Calculated properties

cadmium mercury zinc telluride (CdHg3Zn4Te8) [Pmm2, No. 25] by r2SCAN0 → theoretical widest gap near the Fermi level 1.875 eV, theoretical gap between filled and empty levels 1.875 eV
InAl4As3Sb2 [Imm2, No. 44], (010) face, 8.4 Å film by HSE12s → electron affinity 4.02 eV